Computed values

| crystal | space group | functional | remark | magnetic moment per atom [μB per atom] |
|---|---|---|---|---|
| PbCl2-type BaBrCl | Pnma | r2SCAN+rVV10 | - | 0.00 |
| Ag$_8$Cu | I4/mmm | DFT (r2SCAN) | - | 0.00 |
| Mo$_2$Hf | P6$_3$/mmc | r2SCAN+rVV10 | - | 0.00 |
| Sc$_2$GeI$_2$ | R$\bar{3}$m | r2SCAN+rVV10 | - | 0.00 |
| La6IrO12 | R-3 | DFT (r2SCAN) | - | 0.00 |
| GeS$_2$O$_8$ | C2/c | r2SCAN+rVV10 | - | 0.00 |
| Ga$_2$Au$_2$Mg | P6$_3$/mmc | DFT (r2SCAN) | - | 0.00 |
| MgCdS2 | Pmn21 | r2SCAN+rVV10 | - | 0.00 |
| NdLaLiSbO$_6$ | P$\bar{1}$ | DFT (r2SCAN) | 4f moments left out | 0.00 |
| perovskite CrSmO$_3$ | - | r2SCAN+U | 4f moments left out | 0.00 |
| ferroelectric perovskite TiCdO$_3$ | Pna2$_1$ | hybrid DFT (HSE06) | - | 0.00 |
| chalcopyrite CdSiAs$_2$ | I$\bar{4}$2d | HSEsol | - | 0.00 |
| ordered Ga$_{0.125}$Al$_{0.875}$N | Cm | hybrid DFT (HSE06) | - | 0.00 |
| SrLi$_2$SiO$_4$ | P3$_1$21 | DFT (r2SCAN) | - | 0.00 |
| rock-salt GdTe | - | DFT (r2SCAN) | - | 0.00 |
| PtMg$_2$O$_4$ | Imma | DFT (r2SCAN) | - | 0.00 |